DFT results

| Crystal | Case | Functional | Remark | Transition level above valence band of amorphous InGaZnO4 (+5/+4) [eV] |
|---|---|---|---|---|
| an O vacancy with added N near the interface of amorphous SiO2 on amorphous InGaZnO4 | 2.2 Å into the amorphous InGaZnO4 from interface 1 | HSE06 | one site in one model; a metastable level; the glass itself may hold the carrier; the passivant doesn't stay bonded at the defect; the defect moves or rebonds away from this site; a nearby site is lower; a lower state of another sort isn't counted; includes a wider rearrangement of the stack; an unsure charge correction; this method missed its lab check | 1.96 |